When MoCo$_{2}$B$_{4}$ (molybdenum cobalt boride) (space group Immm) is calculated with DFT (PBEsol) (remark: not checked against measurements), the resistivity–mean free path product for transport along a, constant-λ approximation is 13.6 ×10⁻¹⁶ Ω m², the resistivity–mean free path product for transport along b, constant-λ approximation is 11.5 ×10⁻¹⁶ Ω m², the ρλ along the c axis at constant λ is 21.8 ×10⁻¹⁶ Ω m² and the direction-averaged ρ₀λ product (constant mean free path approximation) is 14.5 ×10⁻¹⁶ Ω m².